r2SCAN run on Ag2Pd(NO2)4 [P21/c] finished: B/G ratio = 3.60, speed of sound (longitudinal) = 2.79 km s⁻¹, speed of sound (transverse waves) = 1.26 km s⁻¹, average sound velocity = 1.42 km s⁻¹, Debye temperature = 178 K, amorphous limit of the lattice thermal conductivity = 0.53 W/m·K
r2SCAN run on monoclinic Ag2CoSe6V2 [C2/m] finished: site-projected magnetic moment of Co = 0.18 μ_B, site-projected magnetic moment of V = 1.53 μ_B
r²SCAN+rVV10 run on C28H38Cl2Cu2N2P2PtS2 [P-1] finished: stiffness coefficient c45 = 2.6 GPa, stiffness coefficient c46 = 2.2 GPa, stiffness coefficient c56 = 2.5 GPa
r²SCAN+rVV10 run on monoclinic K3Rb2S6U [C2/m] finished: Vzz at the Rb nucleus = 4.97 ×10²¹ V/m², Rb quadrupolar asymmetry parameter ηQ = 0.19, Rb quadrupolar coupling constant CQ (absolute value) = 16.0 MHz, highest-frequency Rb NQR line = 8.06 MHz
r²SCAN+rVV10 run on triclinic C17H22N2O2 [P1] finished: hole effective mass at 2° from the a axis = 1.6 m0, effective hole mass at 5 degrees from the direction perpendicular to the a–c plane = 6.2 m0
r2SCAN run on cubic GeMnNiRu [F-43m] finished: average Bader volume of Mn = 10.1 Å³, average Bader volume of Ni = 11.8 Å³, average Bader volume of Ru = 16.4 Å³, average Bader volume of Ge = 13.4 Å³
r2SCAN run on PtZn5 [C2/m] finished: average volume per atom = 14 A^3/atom
r²SCAN + SOC run on monoclinic Be2Cl6KRb [C2/c] finished: VB spin splitting = 0.00 meV, valence-band spin-splitting strength αv = 0.00 eV Å, CB spin splitting = 0.00 meV, spin-splitting strength α in the conduction band = 0.00 eV Å
r2SCAN run on tetragonal In2Ir3Nb [P4/mmm] finished: small-sphere absorption in water over the 400–700 nm range = 15 μm²/μm³, small-sphere absorption in water over the 700–1350 nm range = 5.2 μm²/μm³
r2SCAN run on tetragonal As2PSn3 [I4/mmm] finished: electronic DOS at the Fermi energy = 0.31 per eV per atom
r²SCAN+rVV10 run on monoclinic AsBa8N4 [C2/m] finished: ρλ along the worst axis = 487 ×10⁻¹⁶ Ω m², transport spin polarisation = -6 %
HSE06 run on BiTiS3 [Pnma] finished: theoretical min. direct gap = 0.87 eV
r2SCAN run on V2FeB2 [P4/mbm] finished: V 3d PDOS per atom integrated over occupied states = 3.9, mean energy of the filled vanadium 3d states measured from the Fermi level = -2.49 eV, Fe 3d PDOS per atom integrated over occupied states = 6.7, mean energy of the filled iron 3d states measured from the Fermi level = -2.62 eV, B 2p PDOS per atom integrated over occupied states = 2.7, mean energy of the filled boron 2p states measured from the Fermi level = -4.09 eV
r2SCAN run on cubic Fe7Si6Zr4 [Im-3m] finished: Vzz at the Zr nucleus = 13.2 ×10²¹ V/m², Zr quadrupolar asymmetry parameter ηQ = 0.03, Zr quadrupolar coupling constant CQ (absolute value) = 56.2 MHz, highest-frequency Zr NQR line = 16.8 MHz, Vzz at the Si nucleus = 3.00 ×10²¹ V/m², Si quadrupolar asymmetry parameter ηQ = 0.19
r2SCAN run on HfTiAsP [P-3m1] finished: imaginary part of the interband dielectric function at 3 eV = 13, imaginary part of the interband dielectric function at 5 eV = 9.0
r2SCAN run on Co8IrS8 [Fm-3m] finished: electronic density of states N(EF) with SO coupling = 0.28 per eV per atom, binding energy per atom relative to free atoms (SOC included) = 4.38 eV per atom